First-principles data

Fe4Ni (I4/mmm, #139)
functional: DFT-PBE
cell length a: 2.867 Å
unit-cell edge length c: 14.21 Å
volumetric mass density: 8.024 g/cm³
avg. NN distance rNN: 2.474 Å
separation of the closest pair of atoms: 2.473 Å